First-principles data

formula & symmetry & case & method & remark & result \\
\hline
reduced-density amorphous InGaZnO₄ (ρ = 5.53 g cm⁻³) & - & O atom (bonded to 1 Ga and 2 Zn; 3.88 Å from the defect) at an O vacancy (charge +2; the missing O was bonded to 1 In, 1 Ga and 2 Zn; nearest metals Ga at 2.4 Å, In at 2.5 Å, Zn at 2.5 Å, Zn at 2.8 Å and Ga at 3.2 Å) & HSE06 on r²SCAN geometries & such values missed their lab check; a learned potential made the glass & ¹⁷O QCC (C_Q) 5.24 MHz \\
3C-SiC & F-43m & H on C's site, neutral, 1 unpaired electron, H relaxed off the site, 1e20 defects/cm³ & PBEsol (partly with r²SCAN force constants) + T-matrix and Boltzmann transport & the same calculation in r2SCAN missed its lab check; leaves out scattering by the defect's spin or reorientation; may not be converged in the phonon mesh; from a small supercell, whose images affect the defect strongly & κ_lat(200 K) 243 W m-1 K-1; κ_lat(400 K) 138 W m-1 K-1; κ_lat(600 K) 101 W m-1 K-1 \\
ZrB₂ & P6/mmm & AlB₂-type phase, under pure shear stress on (0001) along [21̄1̄0] & RPBE & the same calculation in r2SCAN missed its lab check; in r2SCAN an instability sets in before the peak & theoretical shear strength at the first true-stress peak 39.5 GPa \\
Et2S adsorbed on bare Cu(111) & - & associative (non-dissociative) adsorption at 1.14 nm⁻² & r²SCAN+rVV10 & - & shortest bond from adsorbate S to surface Cu 2.29 angstrom; largest change in S–C bond distance upon adsorption 0.020 angstrom \\